Computed values

At the r²SCAN+rVV10 level, a neutral S atom on Si's site in clean Si(001)-2×1, with its top two layers of Ge (2.36 nm² cell) (remark: this method missed its lab check; includes a rearrangement of the surface; may include the trapping of the dopant's carrier) shows an E_seg, 9th → 4th layer, under a dimer row (negative if favorable) of -1.44 eV. According to rev-vdW-DF2//r²SCAN+rVV10, a neutral Se atom on Ge's site in clean germanium (001) 2×1 surface under an equibiaxial in-plane strain of −3.0% (slab model with a 1.20 nm² lateral cell) (remark: r2SCAN+rVV10 missed its lab check; includes a rearrangement of the surface; may include the trapping of the dopant's carrier) has an E_seg, 9th → 4th layer, under a dimer row (negative if favorable) of -0.91 eV.